Calculated properties

Compound; Space group; Case; Theory; Remark; Result
alpha-alumina; #167; pair made of aluminum-site yttrium and aluminum-site hafnium, charge 0, spin 1/2, about C3 symmetry, nucleus: Al with 6 O at 1.82 to 1.99 Å, 2.9 Å from the atom with the most spin, mean of 3 alike; HSE06; -; "quadrupole coupling eQVzz/h of ²⁷Al 3.81 MHz; field-gradient asymmetry η 0.56; net spin on the atom (in its Voronoi cell) 0.002 electrons; net s spin on the atom (in its PAW sphere) 0.001 electrons; net d spin on the atom (in its PAW sphere) 0.001 electrons"
aluminum nitride; -; pair made of nitrogen-site oxygen and nitrogen-site oxygen, charge +1, spin 1/2, about Cs symmetry, nucleus: Al with 4 N at 1.88 to 1.90 Å, 5.3 Å from the atom with the most spin; HSE06; this charge is never the stable one; "quadrupole coupling eQVzz/h of ²⁷Al -1.60 MHz; field-gradient asymmetry η 0.84; net spin on the atom (in its Voronoi cell) 0.013 electrons; net s spin on the atom (in its PAW sphere) 0.004 electrons; net p spin on the atom (in its PAW sphere) 0.004 electrons; net d spin on the atom (in its PAW sphere) 0.001 electrons"